First-principles data

hexagonal YHfCu4Al2 (P-6m2, No. 187) | r2SCAN meta-GGA | density: 7.443 g/cm³ | mean distance to the nearest neighbour: 2.584 Å | lattice constant a: 4.247 Å | lattice constant c: 8.220 Å | mean distance from the Y site to its 8 nearest neighbours: 2.853 Å
cubic Mo6AlGe (Pm-3, No. 200) | DFT-LDA | formation energy: -0.3 eV per atom
tetragonal strontium gallium sulfide (I422, No. 97) | optB88-vdW | hole mass (harmonic mean over directions): 0.878 m_e | highest zone-centre vibration of the computed cell: 384.3 cm⁻¹
inverse Heusler Ti2CoGa | RPA@PBEsol (remark: doubtful: it includes the strain energy of another functional's geometry) | formation energy: -0.2 eV per atom
hexagonal Ba2HgAuAs2 (P-6m2, No. 187) | OFR2 | volume: 28 Å³ per atom
CoNiCu8 (P2/m) | HSE06 hybrid DFT | net magnetic moment: 0.3 μB per atom
tetragonal Ta5Cu (P4/mmm, No. 123) | HSE06 hybrid DFT | calculated band gap: 0.0 eV
tetragonal BaTeSe2 (P4mm, No. 99), (001) biaxial strain, ε = +1% | BEEF-vdW | energy relative to the unstrained cell: 2.388 meV/atom | mean in-plane stress, positive in tension: 1.158 GPa
hexagonal Cd4Pd2GaAl (P-6m2, No. 187) | AM05 (remark: doubtful: it includes the strain energy of another functional's geometry) | formation energy: -0.3 eV per atom
trigonal ZrHfNb2N4 (P3m1, No. 156) | DFT (PBEsol) | resistivity at 300 K: 53 μΩ cm
trigonal HfPt3S8 (P-3m1, No. 164) | SCAN+rVV10 | formation energy: -0.9 eV per atom
tetragonal Pt2RhAl (P4/mmm, No. 123) | HSE06 hybrid DFT | formation energy: -0.8 eV per atom
tetragonal Ag2SbAlS4 (I-4, No. 82) | BEEF-vdW | volume: 25 Å³ per atom
hexagonal molybdenum dinitride (P63/mmc, No. 194), uniaxial [11-20] strain of +2.4% | r2SCAN meta-GGA | lowest optical phonon at the zone centre (negative if imaginary): 157.8 cm⁻¹ | mean lattice thermal conductivity at 300 K: 112.1 W/(m K) | lattice thermal conductivity across the c axis at 300 K: 111.0 W/(m K) | lattice thermal conductivity along the c axis at 300 K: 114.3 W/(m K) | mean lattice thermal conductivity at 300 K with a single isotope of each element: 152.2 W/(m K)
rhombohedral PtAu (R-3m, No. 166) | r2SCAN meta-GGA | volume: 16 Å³ per atom
monoclinic CaMg3H4N4 (P2, No. 3) | HSE06 hybrid DFT | volume: 11 Å³ per atom